With r2SCAN+rVV10, we obtain for triclinic C30H22Cl4CuN8O4 (P-1, #2) a magnetisation of 0.016 T.
Calculations on orthorhombic barium bismuth antimonide Ba5Bi2Sb (Pbam, #55) with r2SCAN+rVV10 yield a magnetisation of 0.031 T and a spin polarisation at Fermi level of 27 %.
With r²SCAN, we obtain for orthorhombic Ti5CrRu6 intermetallic (Immm, #71) a magnetisation of 0.15 T and a spin polarisation at Fermi level of 48 %.
With r²SCAN, we obtain for tetragonal lanthanum nickel platinum antimonide La2NiPt4Sb3 (P-4m2, #115) a magnetisation of 0.042 T and a spin polarisation at Fermi level of -13 %.
With r²SCAN, we obtain for tetragonal Ni5Pt4Au intermetallic (P4/mmm, #123) a magnetisation of 0.51 T and a spin polarisation at Fermi level of -63 %.
With r²SCAN, we obtain for hexagonal cesium rhenium fluoride Cs3ReF8 (P63mc, #186) a magnetisation of 0.097 T.
Calculations on monoclinic La2Y3Ni2 intermetallic (C2/m, #12) with r²SCAN yield a magnetisation of 0.062 T and a spin polarisation at Fermi level of 33 %.
With r2SCAN+U, we obtain for monoclinic thallium plutonium tin iodide TlPuSn2I8 (P2/m, #10) a magnetisation of 0.11 T.
Calculations on orthorhombic BaMgIn intermetallic (Imm2, #44) with r²SCAN yield a magnetisation of 0.023 T and a spin polarisation at Fermi level of 55 %.
Calculations on orthorhombic VFePd4 intermetallic (Pmmm, #47) with r²SCAN yield a magnetisation of 0.29 T and a spin polarisation at Fermi level of -42 %.
Calculations on orthorhombic MnIr3Al4 intermetallic (Pmmm, #47) with r²SCAN yield a magnetisation of 0.31 T and a spin polarisation at Fermi level of -10 %.
Calculations on NaEu4S5 (I4/m) with r2SCAN+rVV10 yield a magnetisation of 1.28 T and a spin polarisation at Fermi level of 100 %.
Calculations on Sc8CoPd2 (C2/m) with r²SCAN yield a magnetisation of 0.009 T and a spin polarisation at Fermi level of -27 %.
With r²SCAN, we obtain for V5S8 (P-1) a magnetisation of 0.090 T and a spin polarisation at Fermi level of 42 %.
Calculations on rhombohedral ZrMn2 intermetallic (R-3m, #166) with r²SCAN yield a magnetisation of 0.51 T and a spin polarisation at Fermi level of 25 %.
With r²SCAN, we obtain for cubic Sc12Ni6Cu intermetallic (Im-3, #204) a magnetisation of 0.11 T and a spin polarisation at Fermi level of -35 %.
Calculations on Cu3Cr4Ti2Se12 (C2/c) with r²SCAN yield a magnetisation of 0.31 T and a spin polarisation at Fermi level of 47 %.
With r²SCAN, we obtain for rhombohedral Sc2Rh4GaSn intermetallic (R-3m, #166) a magnetisation of 0.043 T and a spin polarisation at Fermi level of 40 %.
With r²SCAN, we obtain for FeRh4CuAl2 (P4/mmm) a magnetisation of 0.54 T and a spin polarisation at Fermi level of -15 %.
Calculations on trigonal actinium protactinium oxide AcPa2O6 (P-3m1, #164) with r²SCAN yield a magnetisation of 0.089 T and a spin polarisation at Fermi level of 100 %.
Calculations on orthorhombic scandium chromium carbide Sc3CrC3 (Cmcm, #63) with r²SCAN yield a magnetisation of 0.069 T and a spin polarisation at Fermi level of 14 %.
With r2SCAN+rVV10, we obtain for monoclinic Ba6Sb2AsS (P21/c, #14) a magnetisation of 0.028 T and a spin polarisation at Fermi level of 96 %.
Calculations on Eu2CdAs2 (Cmc21) with r2SCAN+rVV10 yield a magnetisation of 1.23 T and a spin polarisation at Fermi level of 100 %.
Calculations on orthorhombic Fe2Pd3Pt3 intermetallic (Pmmm, #47) with r²SCAN yield a magnetisation of 0.94 T and a spin polarisation at Fermi level of -44 %.
Calculations on orthorhombic FeCoPt2 intermetallic (Pmm2, #25) with r²SCAN yield a magnetisation of 1.29 T and a spin polarisation at Fermi level of -43 %.
Calculations on orthorhombic Zr3Zn3Ga2 intermetallic (Cmcm, #63) with r²SCAN yield a magnetisation of 0.047 T and a spin polarisation at Fermi level of -7 %.
With r²SCAN, we obtain for CsMgPuF6 (Imma) a magnetisation of 0.38 T.
With r²SCAN, we obtain for Sc3Zr3IrTe2 (P-62m) a magnetisation of 0.042 T and a spin polarisation at Fermi level of 27 %.
With r²SCAN, we obtain for tetragonal Sr4CaMn2O6S2 (P-4m2, #115) a magnetisation of 0.37 T and a spin polarisation at Fermi level of 100 %.
With r2SCAN+rVV10, we obtain for tetragonal barium europium bismuth oxide Ba2Eu2Bi2O (I4/mmm, #139) a magnetisation of 0.72 T and a spin polarisation at Fermi level of 68 %.
Calculations on Rb6Mn3Cl14 (P3) with r2SCAN+U+rVV10 yield a magnetisation of 0.21 T.
Calculations on C14 NbCo2 (P63/mmc, #194) with r²SCAN yield a magnetisation of 1.13 T and a spin polarisation at Fermi level of -45 %.